formula  theory  remark  result
cubic CeO2(111) with a hexagonal YB2(10-10) overlayer  r²SCAN+rVV10  this method failed a lab check: work of separation  separation work 2.84 J m-2
Fm-3m SnF3(100) on Fm-3m LiI(100)  r²SCAN+rVV10  -  separation work 0.375 J m-2; shortest interfacial contact distance 1.86 Å; interface dipole 0.0792 eV
orthorhombic CaSO4(001) with a triclinic Te3SeO8(001) overlayer  r²SCAN+rVV10  -  separation work 0.344 J m-2; shortest interfacial contact distance 2.43 Å; interface dipole -0.831 eV
InSiS3 bilayer  r²SCAN+rVV10  -  normal stiffness Kn 47.8 GPa/nm; shear stiffness 10.1 GPa/nm; van der Waals gap (nucleus to nucleus) 3.20 Å
tetragonal MnPd(110) with a tetragonal Sn(100) overlayer, fit 3  r²SCAN+rVV10  -  separation work 2.21 J m-2; shortest interfacial contact distance 2.72 Å; contact potential difference Φ(Sn) − Φ(MnPd) -0.130 eV
cubic YIr2(100) with a bcc Li(100) overlayer, fit 3  r²SCAN+rVV10  -  separation work 2.60 J m-2; shortest interfacial contact distance 2.43 Å; contact potential difference Φ(Li) − Φ(YIr2) -1.71 eV
MoSi2 deposited on GaP(100)  r²SCAN  -  specific interface energy γi 1.90 J m-2
α-B6O(01-12)/orthorhombic AlGaN2(100) [wurtzite (11-20)] heterojunction  r²SCAN+rVV10 with HSE06 band edges  -  barrier height for holes going from B6O to AlGaN2 1.23 eV; barrier height for electrons going from AlGaN2 to B6O -0.353 eV
cubic ZnS(110)/orthorhombic Y3TaO7(100) heterojunction  r²SCAN+rVV10 with HSE06 band edges  -  barrier height for holes going from ZnS to Y3TaO7 0.745 eV; barrier height for electrons going from Y3TaO7 to ZnS -0.916 eV
tetragonal ThOTe(001) with a cubic SrF2(111) overlayer  r²SCAN+rVV10  -  separation work 0.222 J m-2; shortest interfacial contact distance 3.17 Å; interface dipole 0.0147 eV
hexagonal Si3N4(0001)/rhombohedral CdCl2(0001) heterojunction  r²SCAN+rVV10 with HSE06 band edges  -  barrier height for holes going from Si3N4 to CdCl2 2.65 eV; barrier height for electrons going from CdCl2 to Si3N4 3.58 eV
Fm-3m Ag(111) on Pnma YAlO3(110), fit 3  r²SCAN+rVV10 with HSE06 band edges  this method failed a lab check: a barrier's change between two metals on one substrate  Schottky barrier Φn 3.14 eV; Schottky barrier Φp 4.21 eV